bare TiN(100), reaction WF6 → WF5* + F* at a full inhibitor layer of butanethiol (bound by BuSH → C4H9S* + ½ H2; 5.6 per nm²), 1.78 nm² cell; rev-vdW-DF2//r²SCAN+rVV10 (remark: not checked against measurements; an unconfirmed saddle; its electronic state is in doubt; other bonds change too; the inhibitors move aside, over an unknown barrier; the reference layer relaxed to a lower form); activation energy Ea referenced to the adsorbed state 2.18 eV
Ni_Al defect at the Σ9 (221)[1-10] symmetric tilt GB in CsCl-type NiAl, 1.35 solute atoms per nm²; r²SCAN + Landauer transport (remark: this method missed its lab check on pure metals' clean boundaries; a lower structure may exist; may not be converged); solute-induced increase in specific grain boundary resistance 0.060 fΩ m²; specific resistance 1.18 fΩ m²; average reflection probability R 55.6 %; area-normalized Landauer conductance 0.4712 ×10¹⁵ S/m²
AlN(0001) with 75% of the surface Al atoms terminated by NH₂ and 25% by NH₃, after replacement of 9.0 NH₂/nm² with Cl, 1.00 nm² cell; r²SCAN+rVV10 (remark: the polar slab has an unscreened field); HOMO level of the slab's upper half relative to vacuum -6.31 eV
beta-Si3N4 [P63/m], Ag on Si's site, in its lowest form at each charge; r²SCAN (remark: the supercell may bias an open shell's anisotropy; not checked against measurements); lowest of the three principal elastic dipole components, charge -1, Fermi level pinned to the VBM (positive = lattice dilation) 13.7 eV; intermediate principal value of the force dipole tensor (elastic dipole, positive for dilation of the crystal) in the -1 charge state, EF at the valence band top 21.2 eV; maximum principal elastic dipole, charge -1, EF − E_VBM = 0 (positive for expansion) 28.0 eV
amorphous-phase HfO₂, reaction Hf-O + HF → Hf-F + H-O of one molecule with one Hf-O bond, at one 2.08 Å bond picked for a low transition state, with the attacked Hf bonded to 6 O, and the leaving O to 3 Hf at angles of 106° and 147° to the bond; PBE0-D3(BJ) on r²SCAN+rVV10 geometries (remark: a learned potential made the glass); calculated Eg(Γ) before the molecule arrives 6.44 eV
InGaZnO4 [P2/m], Pt on Ga's site, Ga and Zn ordered in rows, charge +2, spin 1/2, about C1 symmetry, nucleus: Pt with 5 O at 1.85 to 2.03 Å, part of the defect and with the most spin; PBEsol on HSE06 geometries (remark: transition-metal guests' couplings missed their lab check; much of the isotropic part may be the PAW potential's error; the orbital term is left out, and may be large); isotropic ¹⁹⁵Pt hyperfine coupling constant A_iso -621 MHz
the reaction Ru(C2H5)Cp(CO)2* → Ru(cyclo[CCHCHCHCH])(C2H5)(CO)2* + H* on Ru(0001) precovered with 10.1 H per nm², 1.59 nm² cell; harmonic transition-state theory on optB88-vdW//rev-vdW-DF2 (remark: the same calculation in rev-vdW-DF2 missed its lab check on clean surfaces' barriers; the search may have missed a lower arrangement of the layer; may be too fast, as any rise to the separated fragments isn't counted); decadic logarithm of the forward rate coefficient in s⁻¹ at 200 °C 7.4; decadic logarithm of the forward rate coefficient in s⁻¹ at 300 °C 8.2; decadic logarithm of the forward rate coefficient in s⁻¹ at 400 °C 8.8; decadic logarithm of the reactive sticking coefficient at 300 °C in the absence of blocking by the layer 0.0
gas-phase reaction MoO2Br2 + cyclo[CH2SiH2CH2SiH2] → MoO2(CH2SiH2CH2SiH2Br)Br, second reactant: a molecular model of a carbosilane ring of two Si; surface modeled: a low-k organosilicate; transition-state theory with Eckart tunneling on PBE0-D3(BJ)//ωB97X-D3(BJ) (remark: not checked against measurements); log10 k_HPL at 100 °C (k in cm³/molecule/s) -32.3; log10 k_HPL at 200 °C (k in cm³/molecule/s) -28.8; log10 k_HPL at 300 °C (k in cm³/molecule/s) -26.4; log10 k_HPL at 400 °C (k in cm³/molecule/s) -24.7
Ga₂O₃ with an amorphous structure, O atom (neighbours Ga at 1.84 Å (which has 4 O), Ga at 1.84 Å (4 O), Ga at 2.00 Å (5 O)), defect-free, quenched sample 4; LAK ΔSCF on r²SCAN geometries (remark: not checked against measurements; a learned potential made the glass); O 1s core-level binding energy shift relative to the O average in the defect-free film 0.13 eV
cleavage of the W–O bond by aqueous F⁻ in the WO₂(OH)-OWO₂OH cluster model of WO₃, 3 further explicit waters, etchant at 1 mol/L, a path on which the metal first binds the new group; ωB97M-V/SMD//B3LYP-D4 (remark: this method missed its lab check; the change with temperature is unreliable; the metal has fewer neighbors than in many solids, so may react far more easily than its film; the metal may hold too few waters; ωB97M-V's barriers on metals are below measured ones; forms with a further bridge, which can be much lower, were left out); maximum Gibbs energy rise from the reactants or any minimum to a later transition state at 80 °C 39.6 kJ mol⁻¹; decadic logarithm of the Eyring–Polanyi rate per bond in s⁻¹ at 80 °C with etchant at 1 mol dm⁻³ 7.0
amorphous indium gallium zinc oxide with an atomic ratio of In:Ga:Zn = 3:1:1, In atom (bonded to 4 O and 1 H; to 5 O without the defect; 1.79 Å from the defect) at an O vacancy holding two H (charge 0; as two H on metals; the missing O was bonded to 2 In and 2 Zn; nearest metals Zn at 1.9 Å, In at 2.2 Å, Zn at 2.5 Å, In at 2.5 Å and Zn at 3.0 Å); r²SCAN (remark: not checked against measurements; a learned potential made the glass; with the core hole its sign may differ); initial-state ΔBE(In 1s) vs. the In mean in the defect-free film 0.44 eV; In 1s BE shift (initial state only, same atom, defective minus pristine) 0.47 eV
V_O with 2 added H near the a-HfO₂/a-In₃GaZn₂O₈ interface, 0.5 Å into the amorphous In3GaZn2O8 from interface 1; r²SCAN (remark: one site in one model; shallow levels aren't counted; the passivant doesn't stay bonded at the defect; a nearby site is lower; a lower state of another sort isn't counted; includes a wider rearrangement of the stack); most stable defect charge state with the Fermi energy at the amorphous In₃GaZn₂O₈ valence-band edge 4 e; stable charge state with the Fermi level at the conduction band minimum of a-In₃GaZn₂O₈ 2 e
a-SiO₂ with an OH site density of 4.1 sites/nm², reaction Al(iBu)3 → AlC8H18* + C4H9* (Al(iBu)3 = triisobutylaluminium), 1.45 nm² cell, gas at 10 Pa; transition-state theory on optB88-vdW//r²SCAN+rVV10 (remark: r2SCAN+rVV10 missed its lab check on sticking probabilities; one patch of a glass that a learned potential made; the slab has a lower form; with estimated vibrations); decadic logarithm of the rate coefficient in s⁻¹ for reaction out of the adsorbed state at 250 °C 0.3
gaseous IF6⁻, singlet, anion of: iodine hexafluoride; ωB97X-D3(BJ); vibrational zero-point energy 0.311 eV; lowest harmonic frequency 63 1/cm; highest vibrational frequency in the harmonic approximation 641 1/cm
Si(100)-(2×1), with one H on each dimer atom, reaction Si-H* + HfCl4 → Si-HfCl3* + HCl, 1.18 nm² cell, gas at 10 Pa; transition-state theory on optB88-vdW//r²SCAN+rVV10 (remark: r2SCAN+rVV10 missed its lab check on sticking probabilities; with estimated vibrations); decadic logarithm of the rate coefficient in s⁻¹ for reaction out of the adsorbed state at 250 °C -4.4
the reaction SiH3Br* → SiH3* + Br* on Si-terminated NbSi2(10-12); RPBE//rev-vdW-DF2 (remark: not checked against measurements); surface reaction energy ΔE, each adsorbate in its own cell -0.64 eV
the reaction SiH2F2* → SiHF2* + H* on Co/Si-terminated CoSi(100); harmonic transition-state theory on rev-vdW-DF2 (remark: this method missed its lab check on barriers; it probably has a faster way to split); decadic logarithm of the forward rate coefficient in s⁻¹ at 200 °C 11.1; decadic logarithm of the forward rate coefficient in s⁻¹ at 300 °C 11.4; decadic logarithm of the forward rate coefficient in s⁻¹ at 400 °C 11.7; 300 °C reverse rate constant per site at unit coverages, log10(k/s⁻¹) 10.1; log₁₀ of the surface reaction probability per collision from the gas phase at 300 °C 0.0
asymmetric 43.2° grain boundary (5 -8 4)/(-10 -2 1) (Σ35) in bcc Mo; r²SCAN; area-normalized excess volume 0.22 Å; shortest Mo–Mo interatomic distance 2.44 Å
gaseous SiCl3(NMe2)⁺, doublet, cation of: trichloro(dimethylamino)silane; ωB97X-D3(BJ); Hirshfeld charge of the silicon atom 0.42 e; Hirshfeld charge on each Cl atom 0.00 e; Hirshfeld partial charge of the N(CH3)2 ligand 0.58 e; Si Hirshfeld spin population 0.03; spin population (Hirshfeld) of each chlorine atom 0.00; Hirshfeld ρ_spin(NMe₂) 0.93
amorphous indium gallium zinc oxide with an atomic ratio of In:Ga:Zn = 5:1:3, O atom (neighbours Ga at 1.89 Å (which has 5 O), In at 2.11 Å (4 O), In at 2.42 Å (6 O), In at 2.61 Å (6 O); 2.82 Å from the defect) at an O vacancy holding one H (charge -1; as H on metal; the missing O was bonded to 2 In, 1 Ga and 1 Zn; nearest metals In at 1.8 Å, In at 1.9 Å, In at 2.7 Å, In at 3.3 Å and Ga at 3.6 Å); HSE06 ΔSCF on r²SCAN geometries (remark: not checked against measurements; a learned potential made the glass; it may ionize in a larger cell; metals trap two of the electrons, and in HSE06 such forms are almost never as stable as charge +1; without the cell's charged background, about 0.2 eV higher per unit of positive charge); O 1s core-level binding energy shift relative to the O average in the defect-free film -1.12 eV
fluorinated wurtzite ZnO(10-10), with 11.9 F per nm², top Zn atom (originally bonded to 4 F and 1 O) carrying 1 acac (the surface has 1 F fewer), 1.34 nm² cell; r²SCAN+rVV10 (remark: the surface is metastable, as it has a lower form); Bader atomic charge of Zn 1.41 e; net Bader charge of all ligands -0.60 e; outward relaxation of the Zn atom -0.20 Å; shortest Zn-surface bond distance, d_min 1.92 Å; residual coordination number of the Zn atom to the surface 3
N₂ on clean Cu(111), coverage 1.14 per nm², intact; r²SCAN+rVV10; adsorption-induced deformation energy of the surface 0.06 eV; deformation energy of the adsorbate 0.01 eV; interaction energy between the distorted adsorbate and distorted surface -0.19 eV; dispersion component of the adsorption energy from the nonlocal correlation functional -0.14 eV; change in zero-point vibrational energy on adsorption 0.04 eV; maximum harmonic frequency of the adsorbate 2300 1/cm
gaseous SnH3(SMe); PBE0-D3(BJ); dipole moment 1.47 D; HOMO energy, E_HOMO -6.73 eV; calculated frontier orbital energy gap 6.14 eV; zero-point vibrational energy (ZPVE) 154.8 kJ mol⁻¹; S°(298 K) 337 J/(mol K); harmonic wavenumber of the most intense infrared absorption 1928 1/cm
α-germanium(II) telluride, Na in an interstitial position; HSE; d_min(Na–Te), q = +1 2.84 Å
gaseous BMeI⁻, anion of: iodo(methyl)boron; ωB97M-V//ωB97X-D3(BJ); multiplicity of the most stable spin state 1
unpassivated, adsorbate-free Ge(001) surface, 2×1, reaction AsH3(g) → AsH2* + H* (dissociative adsorption) at neighbouring atoms of two dimers in one row (bare Ge and bare Ge), 2.56 nm² cell; RPBE//r²SCAN+rVV10 (remark: r2SCAN+rVV10 missed its lab check on barriers); Ea (relative to the adsorbed state) 0.47 eV; ETS relative to separated reactants 0.28 eV; reverse activation barrier Ea(rev) 1.07 eV
heavily F-doped ZnO (P6₃mc) at a doping level of 8.8×10²⁰ cm⁻³ (2.08% of O replaced), periodic array of neutral dopants, at the undoped r2SCAN lattice; r²SCAN (remark: the same calculation in HSE06 missed its lab check); relative shift in the optical (conductivity) effective mass caused by the spin–orbit interaction (undoped host, rigid-band model, matched electron concentration) 0.0 %
gas-phase reaction SiMe3(OiPr) → SiMe2(OiPr) + Me; a collision-limit estimate on ωB97M(2)//PBE0-D3(BJ) (remark: not checked against measurements); log10 k∞ (s⁻¹), upper bound, 200 °C -24.8; log10 k∞ (s⁻¹), upper bound, 300 °C -17.2; log10 k∞ (s⁻¹), upper bound, 400 °C -11.9
SiHF₂ surface species on a Mo₃Si(110) slab with silicon termination; rev-vdW-DF2; net charge of the adsorbed species by Bader analysis -0.41 e; work function shift on adsorption at 1 adsorbate per 1.35 nm² 0.53 eV; maximum harmonic vibrational wavenumber of the adsorbate 1527 1/cm
Cu₃Pt [Pm-3m], (111) coherent twin boundary; RPBE on r²SCAN geometries (remark: not checked against measurements); fault energy per unit area 21.2 mJ/m²
W(110) (clean surface), tetrakis(ethylmethylamido)hafnium adsorbed, 1.13 nm² cell; transition-state theory on optB88-vdW//r²SCAN+rVV10 (remark: not checked against measurements; crowded by its periodic images); Arrhenius activation energy of molecular desorption at 250 °C 3.19 eV; log10 of the rate constant for non-dissociative desorption in s⁻¹ at 150 °C -14.1; log10 of the rate constant for non-dissociative desorption in s⁻¹ at 250 °C -6.8; log10 of the rate constant for non-dissociative desorption in s⁻¹ at 350 °C -1.9; log10 of the rate constant for non-dissociative desorption in s⁻¹ at 450 °C 1.6
RuF₂(NH₂)⁺ formation from gas-phase RuF₃(NH₂) (e⁻ + RuF₃(NH₂) → RuF₂(NH₂)⁺ + F + 2e⁻); PBE0-D3(BJ)//ωB97X-D3(BJ) (remark: not checked against measurements; a ground state's spin is unsure); thermodynamic energy threshold E_thr at 0 K 12.30 eV